DFT results

compound  space group  system  theory  remark  result
ordered Hf₀.₇₅Zr₀.₂₅O₂  #115  ε_biax = +0.75% in the (100) plane  GGA-PBEsol  doubtful  hole mass (harmonic mean over directions) 1.181 m_e
InLuO3  R32  -  r2SCAN meta-GGA  -  calculated band gap 2.79 eV
Zr₂TaC  #194  -  PET-OMat-S (machine-learned potential)  -  formation energy -0.35 eV/atom
Ga₅AlPSb₅  #8  -  GGA-PBE  -  volume 28.4 Å³/atom